First-principles data

We ran r2SCAN on a Ga atom (bonded to 4 O; to 5 O without the defect; 2.30 Å from the defect) at an O vacancy (charge 0; the missing O was bonded to 2 Ga and 1 Zn; nearest metals Ga at 2.3 Å, Zn at 2.7 Å, Ga at 3.1 Å, Ga at 3.2 Å and Zn at 3.5 Å) in amorphous InGaZnO4 (remark: such values missed their lab check; a learned potential made the glass; includes a lasting rearrangement of the glass) and found that its quadrupole coupling C_Q of ⁷¹Ga is 52.9 MHz and its field-gradient asymmetry η is 0.42.